1. CdGeZn2Sn2O8 in C2/m, monoclinic: DFT (PBEsol) (remark: doubtful: the cell and its end members may not have kept one structure) ΔE_mix vs. Imma CdZnSnO4 and Imma GeZnSnO4 -9.629 meV per atom